ordered W0.5Mo0.5Se2 (No. 187), neutral Se-on-Mo antisite defect, 24-atom supercell, referenced to the pure elements | PET-OMat-S (machine-learned potential) (remark: doubtful: it includes the strain energy of another functional's geometry) | formation energy: 4.8 eV
ordered Ga0.25Al0.75N (No. 215), neutral N vacancy defect, 32-atom supercell, referenced to the pure elements | DFT-PBEsol | formation energy: 5.3 eV
Sn2Zr2S5Se3 (No. 8), neutral Se-on-Sn antisite defect (next to 4 S and 2 Se), 24-atom supercell, referenced to the pure elements | SevenNet-0+D3(BJ) (machine-learned potential) | formation energy: 2.1 eV
Ag6MgCl8 (No. 225), neutral interstitial Cl, 30-atom supercell, referenced to the pure elements | r2SCAN+D4 (remark: doubtful: it includes the strain energy of another functional's geometry) | formation energy: 1.1 eV